Calculated properties

Within r2SCAN+rVV10, C24H32CdN4O14S2 [P-1] is found to have a volume of 9.5 Å³ per atom.